DFT results

compound & space group & system & theory & remark & result \\
\hline
LaHfNO2 & I212121 & neutral vacant Hf site (VHf), 30-atom cell & DFT (r2SCAN) & doubtful & net spin magnetization integrated over the cell 4 μB; largest atomic spin magnetic moment 1.010 μB \\
Ga2B5N6P & R3m & - & DFT (LDA) & doubtful: it includes the strain energy of another functional's geometry & E_form -0.7 eV per atom \\
Ta3B2 & P4/mbm & Cu replacing Ta (CuTa) (12-fold site), 8.33% Cu & hybrid DFT (HSE06) & - & electronic density of states near the Fermi level (within about 0.4 eV) 0.236 states/eV per atom \\
CsMo3S3 & P63/m & Sb replacing Mo (SbMo), 1 in 12 & DFT-PBEsol & - & a 9.265 Å; unit cell dimension c 4.488 Å; doped-site bond distance d_avg, averaged over the 10 nearest neighbours 2.822 Å; volume change per atom 2.725 % \\
fluorite-type PtSn2 & Fm-3m & - & MS2 & - & electronic density of states near the Fermi level (within about 0.4 eV) 0.358 states/eV per atom \\
K2PdS2 & Cmc21 & (010) surface plane, 22.9 Å film & PET-MAD-S 1.6 (machine-learned potential) & - & γ_surf 0.6 J/m^2 \\
LaIrSbO & P4/nmm & (100) surface, 10.5 Å film & HSEsol+SOC & doubtful: it includes the strain energy of another functional's geometry & γ_surf 1.1 J/m^2 \\
Y6AsSe5 & C2/m & (010) surface plane, 18.1 Å film & WC & - & work function Φ 2.4 eV \\
ScHfCu & I4mm & neutral Hf-on-Sc antisite (HfSc), 27-atom cell, from the pure elements & DFT-PBEsol & - & defect formation enthalpy ΔHf -0.2 eV \\
V2CoPd & P4/mmm & - & DFT-PBEsol & - & Debye temperature from elastic constants 471.1 K \\
Hg2Tl4TeO & P2/m & - & hybrid DFT (HSE06) & - & calculated energy gap 0.0 eV \\
Fe2Pd6Ag & C2/m & (001) surface, 7.6 Å film & hybrid DFT (HSE06) & - & electronic density of states near the Fermi level (within about 0.2 eV) 0.366 states/eV per atom; spin polarization around the Fermi energy -39.79 %; largest atomic spin magnetic moment 3.689 μB \\
CsF2 & I4/mmm & (001) surface plane, 17.8 Å film & DFT-PBEsol & - & work function Φ 6.9 eV \\
Ca2Mg5Y & I4/mmm & (100) surface plane, 5.3 Å film & DFT (r2SCAN) & - & work function Φ 3.3 eV \\
ordered Cs0.75Rb0.25F2 & Immm & - & PET-MAD-S 1.6 (machine-learned potential) & - & Debye temperature from elastic constants 188.1 K \\
V5Se2S2 & C2/m & neutral vanadium-on-Se antisite, 27-atom cell, from the pure elements & DFT-PBEsol & - & defect formation enthalpy ΔHf 3.3 eV \\
Ti3GeO8 & Cmmm & neutral vacant Ti site (VTi) (site 2 of 2), 24-atom cell & mBJ & - & net spin magnetization integrated over the cell 4 μB; largest atomic spin magnetic moment 0.897 μB \\
CsRbInBiI6 & F-43m & - & hybrid DFT (HSE06) & - & mean atomic volume 50 Å^3/atom \\
ScZrS & P4/nmm & In replacing Sc (InSc), 1 in 8 & DFT (r2SCAN) & - & electronic density of states near the Fermi level (within about 0.4 eV) 0.705 states/eV per atom \\
FeGe2 & I4/mcm & Au substituting for Ge, 1 in 16 & DFT (r2SCAN) & - & electronic density of states near the Fermi level (within about 0.4 eV) 0.430 states/eV per atom; spin polarization around the Fermi energy -12.05 %; largest atomic spin magnetic moment 2.134 μB \\
Mg3SnSe4 & I-42m & (100) surface plane, 12.3 Å film & MS0 & - & electron affinity χ 5.2 eV \\
Zr5NbC5 & C2/m & (100) surface, 4.9 Å film & DFT (r2SCAN) & - & γ_surf 3.7 J/m^2 \\
ZnInF6 & R-3 & (11-20) surface plane, 7.9 Å film & DFT (r2SCAN) & - & work function Φ 10.2 eV \\
GeTe & R-3m & sheet, 1 layer & hybrid DFT (HSE06) & - & ionisation energy 4.6 eV \\